DFT results

At the r²SCAN+D3(BJ)-ATM level, NaLiH4O2BrI [Pm] shows a ΔH_f of -1.36 eV/atom. According to LDA, LaSc3 [Cmmm] (remark: doubtful: it includes the strain energy of another functional's geometry) has a ΔH_f of 0.06 eV/atom. At the PBEsol level, rhombohedral AuAg3S2 [R32] shows a ΔH_f of -0.02 eV/atom. At the MACE-MPA-0 (machine-learned potential) level, tetragonal Sn2Au5 [P4/mmm] shows a ΔH_f of -0.04 eV/atom. At the optPBE-vdW level, MgCuInTe3 [Cm] (remark: doubtful: it includes the strain energy of another functional's geometry) shows a ΔH_f of -0.46 eV/atom. At the vdW-DF-cx level, tetragonal GaW2Ti [P4/mmm] (remark: doubtful: it includes the strain energy of another functional's geometry) shows a ΔH_f of -0.04 eV/atom. According to PBEsol, orthorhombic ZrSrO3 [Pnma] has a ΔH_f of -3.38 eV/atom. When it is measured, the formation enthalpy is -1767.3 kJ/mol (298 K). At the r2SCAN level, orthorhombic Zn2PbTe3 [Imm2] shows a ΔH_f of -0.43 eV/atom. At the LDA level, orthorhombic Ga3InAs2Sb2 [Amm2] shows a ΔH_f of -0.15 eV/atom. According to LDA, orthorhombic CdPb4Te5 [Immm] (remark: doubtful: it includes the strain energy of another functional's geometry) has a ΔH_f of -0.34 eV/atom. At the PBEsol level, Cd4MgBeSe5Te [Cm] shows a ΔH_f of -0.61 eV/atom. At the r2SCAN level, trigonal Mn6Co3MgO16 [P3m1] (remark: not the ground state) shows a ΔH_f of -1.93 eV/atom. According to PET-OMat-S+D3(BJ) (machine-learned potential), KGaTe2 [I-42d] has a ΔH_f of -0.64 eV/atom. At the SevenNet-0 (machine-learned potential) level, tetragonal GaNb2 [I4/mmm] shows a ΔH_f of -0.20 eV/atom. At the SevenNet-0+D3(BJ) (machine-learned potential) level, monoclinic Nb2TaSe6H3 [Cm] shows a ΔH_f of -0.71 eV/atom. At the r2SCAN level, Ca2CdBi2 [Cmc21] shows a ΔH_f of -0.81 eV/atom. At the r2SCAN level, BaRuIrGe2 [I-4m2] shows a ΔH_f of -0.63 eV/atom. According to r2SCAN, tetragonal Sn2AgSc [P4/mmm] has a ΔH_f of -0.33 eV/atom. According to TPSS, tetragonal Ti2Ru [I4/mmm] (remark: doubtful: it includes the strain energy of another functional's geometry) has a ΔH_f of -0.52 eV/atom. At the HSE06 level, rhombohedral Rh4ZrMg3 [R-3m] (remark: doubtful: it includes the strain energy of another functional's geometry) shows a ΔH_f of -0.86 eV/atom. According to r2SCAN, tetragonal ScCuSe2 [I-42d] has a ΔH_f of -1.15 eV/atom. At the PET-MAD-S 1.6 (machine-learned potential) level, orthorhombic PtV2 [Fmmm] shows a ΔH_f of -0.40 eV/atom. According to RPA@r²SCAN, tetragonal CoRuNb2 [P4/mmm] has a ΔH_f of -0.09 eV/atom. At the PBEsol level, RhNi2AgAl4 [P4/mmm] shows a ΔH_f of -0.57 eV/atom.